First-principles data

When arsenic incorporated on the aluminum sublattice in α-Al2O3 [R-3c, rhombohedral] (charge -3, spin 1/2, about C1 symmetry, nucleus: O with 3 Al at 1.77 to 1.84 Å, 2.35 Å from the atom with the most spin) is calculated with r²SCAN on HSE06 geometries (remark: this charge is never the stable one), the e²qQ/h for ¹⁷O is 3.37 MHz and the integrated spin magnetization in the atom's Voronoi volume is 0.104 electrons.
We ran rev-vdW-DF2 on an ordered monolayer of the amine C4H11N (R-NH2 → RNH2*, R = butyl) on adsorbate-free Ru(0001) surface (4.54 × 10¹⁴ molecules/cm², 2 per cell) (remark: this kind of calculation missed its lab check; such tilts were far too large) and found that its average tail tilt angle from the surface normal is 15 degrees.
When the gas-phase ion-pair formation e⁻ + ZrCpMe2 → ZrCpMe⁺ + CH3⁻ + e⁻ is calculated with ωB97M-V//ωB97X-D3(BJ) (remark: not checked against measurements), the thermochemical reaction threshold ΔE(0 K) is 8.72 eV.
We ran r²SCAN+rVV10 on the band of the skeletal bend at N bonded to two C and Hf (mixed with the skeletal bend at Hf bonded to Ge and three N; N-C stretch of CH3 bonded to N; the highest in wavenumber of 3 such; one mode per cell) at the reacting site after the step Ge-H* + Hf(NEtMe)4 → Ge-Hf(NEtMe)3* + HNEtMe on H-saturated Ge(100)-2×1 (two H per dimer, one on each Ge) (A_cell = 1.3 nm²) (remark: the product may have lower forms) and found that its wave number (harmonic) is 1143 cm-1.
We ran HSE06-D3(BJ)//r²SCAN+rVV10 on MoO2Cl2 adsorbed on a full inhibitor layer of (dimethylamino)trimethylsilane (bound by SiMe3(NMe2) → SiC3H9* + C2H6N*; 0.8 per nm²) on amorphous HfO2 with no terminating surface groups (slab cell with a surface area of 1.19 nm²) (remark: not checked against measurements; includes a rearrangement of the surface; one patch of a glass that a learned potential made) and found that its energy change on adsorption of the intact molecule (negative if bound) is -1.78 eV.
When monoclinic (P21/c) Hf0.5Zr0.5O2 with La on 12.5% of the cation sites and Nb on 12.5% of the cation sites (stress-free, one quasi-random Hf12Zr12La4Nb4O64 cell) is calculated with DFT (LDA), the mean static relative permittivity at constant strain is 21.8, the smallest principal component of the clamped static dielectric tensor is 17.3, the intermediate principal clamped static permittivity ε^S is 22.7 and the largest principal static εr at constant strain is 25.3.
We ran rev-vdW-DF2 on a parallel bilayer of CdI2-type PbCl2 on InSe in AbbA CaB stacking (sites lettered from the bottom, anions in capitals, strained to a common lattice) (remark: not checked against measurements; sensitive to the choice of valence shells) and found that its relative energy (AbbA BcA stacking taken as zero) is -8.09 meV per unit cell and its van der Waals gap (distance between facing atomic planes) is 2.898 Å.
When interstitial fluorine in low-density amorphous InGaZnO4 (5.24 g/cm³) (site where it relaxes to a fluoride ion in the -1 charge state, d(F–In) = 2.20, 2.30, 2.60 Å, EF = EC, μ_F = ½E(F2)) is calculated with HISS (remark: a learned potential made the glass; not checked against measurements; one site in one model), the defect formation energy E^f[X^q] for q = -1 is -3.79 eV.